Relaxed structures from a DFT study of Ni on In's site at the In core of the 30° Shockley partial in InP (F-43m)

They can include metastable forms and reference structures, such as a clean host or a free molecule. Learned potentials proposed many of the starting structures, and made any amorphous part.

The defect in the dipole's cell (In287NiP288, charge +2, net moment 1 μB), relaxed in r2SCAN:
576
Lattice="22.3452 -20.4671 0.9988 21.172 20.4671 -0.9253 0 0 16.707" pbc="T T T"
P 13.004 9.788 -0.396
In 29.912 10.632 -0.332
In 15.425 10.65 -0.286
P 15.446 13.225 -0.286
P 17.894 6.392 -0.216
P 25.142 6.375 -0.17
In 20.312 7.229 -0.176
In 27.54 7.233 -0.229
P 20.282 9.785 -0.205
P 27.512 9.783 -0.245
In 22.696 10.629 -0.197
P 22.697 13.186 -0.172
In 25.104 14.034 -0.202
In 17.877 14.055 -0.196
P 22.81 2.967 -0.077
In 17.97 3.839 -0.137
In 25.207 3.822 -0.095
P 17.938 16.621 -0.125
P 25.127 16.589 -0.127
In 20.371 17.476 -0.088
In 15.865 0.442 0.048
P 13.526 -0.481 0.145
P 20.552 -0.43 0.066
P 27.813 -0.446 0.083
In 22.957 0.415 0.067
P 18.3 -3.83 0.212
P 25.584 -3.84 0.226
In 20.707 -2.982 0.185
In 13.551 -3.036 0.294
In 28.001 -2.998 0.268
P 30.523 -7.235 0.408
P 32.958 -3.753 0.394
In 11.178 -6.568 0.48
In 32.937 -6.345 0.5
P 11.228 -4.054 0.491
P 8.741 -7.294 0.62
In 6.347 -3.014 0.732
In 35.403 -3.004 0.782
P 6.386 -0.45 0.867
In 4.053 0.464 0.979
P 35.692 -0.438 1.088
P 42.873 -0.426 1.052
In 40.464 0.436 1.081
P 4.405 2.998 1.232
In 6.859 3.827 1.3
In 35.962 3.927 1.441
P 6.919 6.384 1.421
In 33.517 0.661 1.547
P 35.973 6.459 1.526
P 9.973 -0.641 1.63
In 9.357 7.196 1.623
P 11.893 2.919 1.722
P 33.546 3.143 1.676
In 31.163 7.245 1.703
P 31.143 9.794 1.731
In 11.79 10.658 1.675
P 14.243 6.383 1.774
P 16.645 9.801 1.816
In 14.304 3.825 1.855
In 28.802 3.851 1.909
P 21.525 6.378 1.922
P 28.764 6.397 1.854
In 16.665 7.238 1.857
In 23.934 7.225 1.917
P 23.903 9.78 1.891
In 19.068 10.639 1.876
In 26.309 10.628 1.851
P 19.081 13.202 1.895
P 26.305 13.182 1.874
In 21.5 14.048 1.92
P 19.187 2.978 1.975
P 26.425 2.967 1.999
In 21.598 3.823 2.001
P 21.553 16.608 1.996
In 23.97 17.47 1.982
In 12.244 0.407 2.146
P 19.506 -17.48 2.248
In 21.927 -16.619 2.218
P 16.958 -0.426 2.198
P 24.199 -0.441 2.16
P 31.373 -0.439 2.16
In 19.36 0.429 2.16
In 26.594 0.419 2.153
P 21.998 -14.062 2.318
In 24.419 -13.212 2.333
In 21.999 -6.389 2.346
P 21.936 -3.834 2.279
In 17.106 -2.979 2.305
In 24.349 -2.994 2.297
In 17.212 -13.178 2.371
P 24.443 -10.652 2.371
P 17.204 -10.63 2.413
In 19.614 -9.786 2.368
In 26.865 -9.811 2.423
P 19.587 -7.232 2.358
P 26.859 -7.247 2.399
In 14.754 -6.405 2.442
P 14.712 -3.849 2.408
P 29.249 -3.837 2.391
In 31.676 -2.996 2.449
In 29.281 -6.405 2.479
In 9.962 -3.107 2.473
P 31.723 -10.693 2.571
In 12.376 -9.822 2.555
P 12.359 -7.275 2.602
P 34.154 -7.228 2.614
In 7.536 -6.446 2.717
In 36.587 -6.41 2.809
P 7.56 -3.894 2.771
In 7.82 0.424 2.797
P 36.637 -3.836 2.877
In 39.084 -3.007 2.975
P 2.937 -0.436 3.075
In 0.542 0.436 3.111
P 39.276 -0.443 3.178
In 36.924 0.49 3.212
P 8.134 2.924 3.373
P 37.093 3.023 3.523
In 34.784 7.272 3.643
In 10.593 3.719 3.749
P 10.582 6.304 3.734
In 32.331 3.932 3.805
P 32.37 6.457 3.802
In 12.998 7.207 3.844
P 13.002 9.784 3.783
In 29.936 10.632 3.833
In 27.556 7.239 3.948
P 27.528 9.79 3.93
In 15.425 10.636 3.9
P 15.447 13.206 3.911
P 15.528 2.97 3.981
P 29.996 2.996 4.018
In 17.953 3.822 4.044
P 17.884 6.382 3.959
P 25.156 6.378 4.005
In 20.304 7.227 4
P 20.281 9.786 3.967
In 22.696 10.636 3.978
P 22.708 13.196 3.999
In 17.876 14.043 3.987
In 25.12 14.052 3.972
P 25.183 16.614 4.043
P 22.825 2.97 4.098
In 25.222 3.825 4.083
P 17.932 16.607 4.065
In 20.359 17.464 4.095
P 20.604 -0.433 4.237
In 15.667 0.425 4.248
In 23.001 0.42 4.242
In 30.15 0.464 4.234
P 23.116 -17.477 4.304
In 25.544 -16.617 4.322
P 27.795 -0.456 4.271
In 18.341 -16.601 4.354
P 25.621 -14.061 4.425
In 20.804 -13.197 4.413
P 23.211 -7.238 4.443
In 18.381 -6.39 4.45
P 18.324 -3.837 4.387
P 25.577 -3.844 4.404
In 20.726 -2.986 4.362
P 13.226 -0.438 4.371
P 18.39 -14.048 4.452
In 28.048 -13.22 4.5
P 28.084 -10.656 4.523
P 20.814 -10.641 4.455
In 16.004 -9.795 4.515
In 23.231 -9.796 4.456
P 15.977 -7.246 4.514
In 25.63 -6.404 4.477
In 13.478 -2.989 4.474
In 27.996 -3.011 4.457
P 13.603 -10.659 4.611
In 30.511 -9.818 4.641
P 30.521 -7.241 4.588
P 32.964 -3.771 4.595
In 11.116 -6.364 4.664
In 32.942 -6.366 4.685
P 11.06 -3.774 4.683
P 8.74 -7.28 4.793
In 6.431 -3.005 4.898
In 35.416 -3.01 4.973
P 6.721 -0.444 4.987
In 4.274 0.424 5.112
P 42.844 -0.44 5.25
P 35.7 -0.439 5.297
In 40.461 0.442 5.299
P 4.438 2.978 5.393
In 6.88 3.809 5.456
P 6.929 6.372 5.584
In 35.982 3.933 5.654
P 35.978 6.465 5.728
In 9.361 7.195 5.792
In 33.551 0.662 5.88
P 11.842 2.884 5.929
P 33.565 3.146 5.905
In 31.16 7.259 5.92
P 31.142 9.803 5.915
In 11.791 10.658 5.854
In 14.274 3.793 6.044
P 14.229 6.359 5.955
P 28.766 6.394 6.036
In 16.654 7.219 6.035
P 16.643 9.784 5.996
In 26.308 10.624 6.022
P 19.194 2.978 6.145
In 28.803 3.848 6.117
P 21.527 6.379 6.093
In 23.936 7.224 6.089
P 23.901 9.778 6.063
In 19.066 10.628 6.052
P 19.087 13.189 6.071
P 26.297 13.176 6.052
In 21.505 14.044 6.093
In 23.979 17.475 6.14
P 26.428 2.962 6.183
In 21.603 3.824 6.172
P 21.565 16.604 6.164
P 16.979 -0.434 6.295
In 19.375 0.428 6.294
P 19.505 -17.475 6.435
In 21.925 -16.611 6.4
P 24.203 -0.44 6.353
P 31.385 -0.442 6.365
In 26.602 0.414 6.362
P 21.997 -14.056 6.497
In 24.415 -13.201 6.511
P 24.442 -10.644 6.548
P 19.586 -7.23 6.543
In 21.998 -6.389 6.529
P 14.714 -3.856 6.534
P 21.936 -3.833 6.464
In 17.106 -2.986 6.462
In 24.348 -2.994 6.48
In 17.219 -13.173 6.558
P 17.205 -10.626 6.602
In 19.616 -9.784 6.551
In 26.865 -9.807 6.604
P 26.859 -7.245 6.578
In 14.76 -6.41 6.601
P 29.249 -3.837 6.574
In 31.677 -3.006 6.65
In 12.106 0.399 6.566
P 31.724 -10.694 6.747
In 12.378 -9.825 6.694
P 12.362 -7.28 6.692
In 29.282 -6.407 6.661
P 34.155 -7.229 6.801
In 7.531 -6.463 6.899
In 9.927 -3.106 6.911
In 36.586 -6.402 6.997
P 7.528 -3.915 6.987
P 36.632 -3.828 7.077
In 39.08 -3.003 7.16
P 2.988 -0.429 7.167
In 0.596 0.439 7.234
In 7.676 0.44 7.221
P 39.255 -0.439 7.381
In 36.887 0.488 7.479
P 8.088 2.959 7.573
P 9.93 -0.633 7.735
P 37.098 3.025 7.731
In 34.773 7.299 7.839
In 10.56 3.738 7.944
P 10.573 6.318 7.913
P 32.377 6.432 8
In 12.995 7.21 8.021
P 13.003 9.786 7.961
In 29.916 10.624 8.014
In 32.366 3.888 8.073
P 17.893 6.391 8.136
In 27.544 7.23 8.129
P 20.281 9.785 8.146
P 27.514 9.779 8.105
In 15.428 10.636 8.076
P 15.455 13.206 8.088
In 25.103 14.035 8.148
P 15.558 2.975 8.154
P 30.009 2.993 8.211
In 17.969 3.839 8.215
P 25.145 6.372 8.181
In 20.312 7.229 8.175
In 22.695 10.629 8.154
P 22.696 13.186 8.179
In 17.885 14.039 8.16
P 17.956 16.601 8.232
P 25.125 16.589 8.223
P 22.815 2.966 8.274
In 25.213 3.819 8.264
In 20.384 17.468 8.268
P 20.561 -0.427 8.418
In 15.864 0.442 8.4
In 22.971 0.415 8.423
P 23.135 -17.475 8.47
In 18.343 -16.602 8.545
In 25.562 -16.617 8.481
In 20.71 -2.979 8.54
P 13.525 -0.482 8.497
P 27.842 -0.443 8.462
In 30.221 0.468 8.482
P 25.629 -14.06 8.591
P 18.396 -14.049 8.634
In 20.808 -13.197 8.596
P 20.82 -10.641 8.634
In 23.235 -9.795 8.637
P 23.217 -7.238 8.62
In 18.369 -6.382 8.629
P 18.303 -3.827 8.566
P 25.581 -3.839 8.582
In 13.55 -3.036 8.647
In 27.997 -3 8.642
In 28.059 -13.229 8.668
P 28.088 -10.662 8.698
In 15.991 -9.784 8.697
P 15.959 -7.231 8.696
In 25.634 -6.399 8.656
P 13.578 -10.621 8.793
In 30.514 -9.817 8.819
P 30.524 -7.239 8.768
In 11.178 -6.57 8.832
P 11.227 -4.055 8.843
P 32.973 -3.756 8.786
In 32.942 -6.347 8.867
P 8.742 -7.3 8.968
In 6.346 -3.015 9.081
In 35.424 -2.939 9.168
P 6.386 -0.45 9.216
In 4.053 0.465 9.327
P 42.939 -0.438 9.406
In 40.551 0.434 9.445
P 35.607 -0.386 9.529
P 4.405 2.999 9.583
In 6.859 3.827 9.653
P 6.919 6.384 9.775
In 35.961 3.921 9.867
P 35.981 6.458 9.902
P 9.971 -0.641 9.98
In 9.358 7.197 9.978
In 11.791 10.662 10.032
P 11.892 2.918 10.075
P 14.243 6.381 10.127
In 31.15 7.274 10.092
P 31.138 9.817 10.092
P 33.577 3.097 10.16
In 14.303 3.823 10.208
P 28.762 6.395 10.211
In 16.666 7.232 10.213
P 16.649 9.793 10.175
P 23.902 9.78 10.241
In 19.071 10.633 10.232
In 26.309 10.63 10.2
P 26.303 13.183 10.224
P 19.187 2.978 10.326
In 28.806 3.846 10.308
P 21.524 6.379 10.273
In 23.934 7.225 10.268
P 19.087 13.194 10.254
In 21.504 14.044 10.275
In 23.975 17.468 10.337
P 26.426 2.965 10.357
In 21.597 3.824 10.351
P 21.56 16.603 10.354
P 16.958 -0.425 10.55
P 24.21 -0.437 10.518
In 12.242 0.406 10.498
In 19.36 0.429 10.509
In 26.612 0.417 10.535
P 19.531 -17.48 10.609
In 21.944 -16.615 10.573
P 21.937 -3.831 10.633
P 31.405 -0.421 10.606
P 22.007 -14.058 10.674
In 17.216 -13.174 10.735
In 24.425 -13.209 10.687
P 24.446 -10.649 10.726
In 19.618 -9.783 10.724
P 19.589 -7.23 10.713
In 22 -6.386 10.702
In 17.107 -2.978 10.659
In 24.349 -2.99 10.655
P 17.207 -10.626 10.771
In 26.867 -9.808 10.778
P 26.859 -7.246 10.755
In 14.755 -6.401 10.798
In 29.279 -6.399 10.836
P 14.712 -3.846 10.762
P 29.244 -3.834 10.753
In 9.961 -3.106 10.825
In 31.664 -2.972 10.829
P 31.724 -10.692 10.928
In 12.375 -9.814 10.915
In 33.676 0.659 10.922
P 12.358 -7.267 10.957
P 34.156 -7.224 10.979
In 7.535 -6.445 11.064
P 7.558 -3.893 11.121
In 7.816 0.424 11.15
In 36.587 -6.396 11.168
P 36.646 -3.827 11.242
In 39.103 -3.027 11.329
P 2.958 -0.439 11.433
P 39.402 -0.479 11.529
In 0.57 0.437 11.476
In 37.063 0.415 11.54
P 8.133 2.924 11.726
P 37.143 2.975 11.889
In 34.775 7.281 12.009
In 10.592 3.718 12.102
P 10.583 6.304 12.088
P 13.003 9.783 12.137
In 32.368 3.965 12.248
P 32.359 6.489 12.18
In 12.999 7.207 12.198
In 29.926 10.653 12.189
P 15.529 2.971 12.335
P 17.886 6.379 12.315
In 27.549 7.245 12.301
P 20.283 9.785 12.324
P 27.523 9.796 12.281
In 15.426 10.637 12.254
In 22.698 10.635 12.332
P 15.452 13.206 12.261
In 17.881 14.037 12.345
In 25.122 14.052 12.326
P 22.818 2.971 12.449
P 30.017 2.997 12.383
In 17.954 3.821 12.397
In 25.215 3.827 12.436
P 25.151 6.381 12.357
In 20.305 7.225 12.354
P 22.711 13.195 12.356
P 17.941 16.597 12.428
P 25.185 16.613 12.4
In 20.365 17.46 12.452
P 20.598 -0.434 12.588
In 15.667 0.426 12.6
In 22.992 0.421 12.59
P 23.128 -17.475 12.661
In 18.351 -16.599 12.713
In 25.552 -16.615 12.678
P 18.324 -3.837 12.741
In 20.725 -2.986 12.716
P 13.226 -0.436 12.724
P 27.824 -0.43 12.651
In 30.218 0.454 12.705
P 25.627 -14.058 12.78
P 18.401 -14.047 12.807
In 20.811 -13.194 12.77
P 20.819 -10.638 12.81
In 23.234 -9.792 12.811
P 23.216 -7.234 12.797
In 18.381 -6.39 12.804
In 25.635 -6.395 12.833
P 25.582 -3.836 12.759
In 13.477 -2.986 12.828
In 27.997 -2.982 12.819
In 28.052 -13.215 12.855
P 28.087 -10.651 12.877
In 16.005 -9.792 12.871
P 15.978 -7.244 12.869
P 30.525 -7.232 12.941
P 13.604 -10.65 12.968
In 30.513 -9.808 12.996
In 11.114 -6.357 13.019
In 32.939 -6.337 13.042
P 11.058 -3.768 13.037
P 32.962 -3.753 12.95
P 8.735 -7.263 13.146
In 6.432 -3.006 13.252
In 35.387 -2.882 13.277
P 6.725 -0.444 13.344
P 35.511 -0.281 13.458
In 4.278 0.424 13.475
P 42.877 -0.447 13.613
In 40.502 0.44 13.666
Ni 33.529 0.599 13.755
P 4.441 2.978 13.752
In 6.882 3.81 13.811
P 6.931 6.374 13.938
In 35.874 3.855 13.965
P 35.961 6.408 14.067
In 9.363 7.198 14.146
P 33.561 2.812 14.167
In 11.793 10.664 14.205
P 11.843 2.884 14.283
P 14.23 6.359 14.309
In 31.14 7.298 14.272
P 31.133 9.835 14.272
In 14.275 3.793 14.397
In 28.795 3.852 14.449
P 21.526 6.378 14.449
P 28.756 6.404 14.387
In 16.655 7.22 14.39
In 23.934 7.224 14.443
P 16.645 9.785 14.35
P 23.901 9.779 14.419
In 19.069 10.628 14.409
In 26.307 10.625 14.377
P 19.089 13.19 14.431
P 26.297 13.177 14.408
In 21.506 14.044 14.45
P 19.192 2.978 14.5
P 26.416 2.968 14.534
In 21.6 3.824 14.525
P 21.565 16.604 14.525
In 23.979 17.475 14.498
P 16.976 -0.434 14.648
In 19.372 0.428 14.647
P 24.179 -0.443 14.704
P 31.671 -0.259 14.73
In 26.57 0.417 14.698
P 19.526 -17.475 14.79
In 21.937 -16.608 14.758
P 21.932 -3.837 14.818
In 17.105 -2.985 14.815
In 24.344 -2.996 14.831
P 22.005 -14.052 14.852
In 17.194 -13.201 14.905
In 24.421 -13.194 14.866
P 24.451 -10.636 14.902
In 19.608 -9.794 14.904
P 19.582 -7.238 14.897
P 26.877 -7.226 14.93
In 21.995 -6.393 14.882
P 14.713 -3.854 14.888
P 29.288 -3.791 14.92
In 12.107 0.4 14.92
P 17.198 -10.646 14.953
In 12.375 -9.816 15.047
In 26.873 -9.792 14.957
P 12.361 -7.272 15.046
In 14.76 -6.407 14.954
In 29.3 -6.366 15.008
In 31.696 -2.833 14.965
P 31.727 -10.691 15.099
P 34.157 -7.223 15.147
In 7.529 -6.458 15.258
In 36.578 -6.368 15.322
P 7.528 -3.911 15.344
In 9.927 -3.104 15.267
P 36.617 -3.785 15.372
In 39.069 -2.982 15.5
P 2.985 -0.429 15.531
In 0.59 0.437 15.609
In 7.677 0.44 15.578
In 36.783 0.493 15.636
P 39.191 -0.416 15.688
P 8.089 2.96 15.929
P 37.081 3.009 16.038
P 9.931 -0.631 16.093
In 32.386 3.85 16.193
In 34.762 7.289 16.157
In 10.561 3.739 16.298
P 10.575 6.319 16.266
P 32.374 6.406 16.307
In 12.996 7.212 16.374
P 15.558 2.976 16.509
P 30.012 3.004 16.538
In 30.181 0.458 16.67
P 23.136 -17.476 16.833
In 25.562 -16.616 16.84
In 18.323 -16.611 16.878
P 25.63 -14.059 16.946
In 20.801 -13.201 16.945
P 18.389 -14.057 16.981
In 28.059 -13.227 17.021
P 20.817 -10.645 16.986
In 15.987 -9.79 17.043
In 23.233 -9.797 16.988
P 15.957 -7.237 17.048
P 23.217 -7.24 16.973
In 18.366 -6.386 16.981
In 25.635 -6.399 17.005
P 28.089 -10.66 17.051
P 13.576 -10.629 17.139
In 30.514 -9.814 17.168
